DFT results

compound	space group	case	observed	method	remark	electron affinity [eV]
rhombohedral WSSe	No. 160	two-dimensional structure, 2L	-	PBE+D3(BJ)	doubtful	3.3
(112̄0)-oriented trigonal copper indium oxide surface	No. 156	t_film = 3.4 Å	-	r2SCAN+SOC	-	4.0
monoclinic aluminium monoselenide	No. 12	two-dimensional structure, 4L	-	r2SCAN+D4	-	3.5
trigonal H₂P₂ZrO₆	No. 164	two-dimensional structure, 1L nanosheet	-	rVV10	-	2.3
(112̄0)-oriented trigonal CdZnTe₂ surface	No. 156	t_film = 8.8 Å	-	HSE	-	3.2
(0001)-oriented β-trisilicon tetranitride surface	No. 176	t_film = 4.4 Å	Si3N4 (amorphous): electron affinity 2 eV	LDA	-	4.9
(112̄0)-oriented CuPt-ordered InAlP₂ surface	No. 160	t_film = 8.0 Å	-	GGA-PBEsol	-	4.2
(100)-oriented theta-aluminum(III) oxide surface	-	t_film = 11.5 Å	Al2O3 (amorphous): electron affinity 3 eV	GGA-PBE	-	2.6
monoclinic ZrSnS₄	No. 10	two-dimensional structure, 4L	-	HSE03	-	6.3
Sb₄S₃Te₃	-	two-dimensional structure	-	RPBE	doubtful	4.8
(112̄0)-oriented rhombohedral CdHgTe₂ surface	No. 160	t_film = 9.2 Å	-	HSE	-	3.9
Hf3Se5S	-	Te substituting for S in a sheet, 1 in 4	-	GGA-PBEsol	-	5.1
monoclinic Sn₂PtSSe₅	No. 8	two-dimensional structure, 1L nanosheet	-	GGA-PBE	doubtful	4.6
MgCoO2	Pmn21	(100) surface, 6.6 Å film	-	GGA-PBE	not the ground state	3.8
HfNI	R-3m	sheet, 1 layer	-	GGA-PBE	-	3.9
Hg3Se2Te	Imm2	(010) surface, 13.6 Å film	-	PBE+D3(BJ)	-	4.9